Q: What does HSE06 give for F on O's site next to Sr on Zr's site in monoclinic ZrO2 (P21/c) (charge 0, spin 1/2, on the O site with 3 Zr at a mean 2.09 Å, about C1 symmetry, nucleus: Zr with 7 O at 2.04 to 2.31 Å, 3.94 Å from the atom with the most spin) (remark: this charge is never the stable one; the isotropic part lacks core polarization)?
A: The axial ⁹¹Zr hyperfine coupling b (A∥ = a + 2b) is -3.86 MHz.

Task: estimate the HSE06 result for a pair made of N at the O position and La at the Zr position (N$_{\mathrm{O}}$–La$_{\mathrm{Zr}}$) in zircon-type ZrSiO$_4$ (charge 0, spin 1, about Cs symmetry, nucleus: Zr with 7 O at 2.05 to 2.30 Å and 1 N at 2.29 Å, 2.29 Å from the atom with the most spin) (remark: the ground state is unsure; the isotropic part lacks core polarization).
Answer: axial ⁹¹Zr hyperfine coupling b (A∥ = a + 2b) 0.58 MHz

Q: What does DD-PBE0 on HSE06 geometries give for a pair made of an O vacancy defect and Ga at the Hf position (Vac$_{\mathrm{O}}$–Ga$_{\mathrm{Hf}}$) in ZrHfO$_4$ (Pc, No. 7) (polar orthorhombic phase, Hf and Zr in alternate (001) planes, charge 0, spin 1/2, on the O site with 2 Hf and 1 Zr at a mean 2.11 Å, about C1 symmetry, nucleus: Zr with 6 O at 2.01 to 2.19 Å, 3.98 Å from the atom with the most spin) (remark: this charge is never the stable one; the isotropic part lacks core polarization)?
A: The axial ⁹¹Zr hyperfine coupling b (A∥ = a + 2b) is -3.18 MHz.